First-principles data

PBE0-D3(BJ) gives the gas-phase reaction TaF5(AsH3) → TaF5 + AsH3 a Ta-As bond length to the leaving ligand in the reactant of 2.898 Å, a total Wiberg-Mayer bond order to the leaving ligand of 0.36, a compliance-based force constant of the bond that breaks of 51 N/m, a total Bader charge of the departing ligand in the reactant complex of 0.16 e and an electronic dissociation energy to frozen fragments of 82 kJ/mol.